Computed values

At the r2SCAN+rVV10 level, the 121Sb Mössbauer spectrum of RbEuSb in P4/nmm shows an isomer shift against InSb (Sb) of 1.21 mm/s, a quadrupole coupling (Sb) of -2.29 mm/s, a field gradient Vzz (Sb) of 5.23 ×10²¹ V/m² and a field gradient's asymmetry (Sb) of 0.00.
At the r²SCAN level, tetragonal LiMnAs in No. 129 shows a formation energy of -0.71 eV/atom.